the gas-phase protolysis AlH(CH3)2 + HI → AlH(CH3)I + CH4
functional: ωB97M-V//ωB97X-D3(BJ)
remark: this method missed its lab check on activation energies
activation enthalpy at 298 K relative to the separated reactants on the singlet surface: 8.9 kJ mol⁻¹

the gas-phase reaction Ru(EtCp)(dmpd) + NH3 → Ru(dmpd)(NH2) + EtCpH, dmpd: 2,4-dimethylpentadienyl
functional: r2SCAN-D4//PBE0-D3(BJ)
remark: not checked against measurements; the saddle lies below the separated products; the barrier from the reactants' complex may be much higher
enthalpy of activation, ΔH‡, at T = 298 K for a single step, with separated reactants as the zero of enthalpy: 145.9 kJ mol⁻¹

gas-phase silyl group transfer between SiCl(CH₃)₃ and SiH₄ producing CH₃SiCl(CH₃)SiH₃ and CH₄
functional: PBE0-D3(BJ)//ωB97X-D3(BJ)
remark: not checked against measurements
activation enthalpy at 298 K relative to the separated reactants on the singlet surface: 284.6 kJ mol⁻¹

homogeneous gas-phase protolytic reaction between MoO₂F₂ and HI producing MoO₂FI and HF
functional: PBE0-D3(BJ)//ωB97X-D3(BJ)
remark: the same calculation in ωB97M-V missed its lab check on activation energies
activation enthalpy at 298 K relative to the separated reactants on the singlet surface: 40.7 kJ mol⁻¹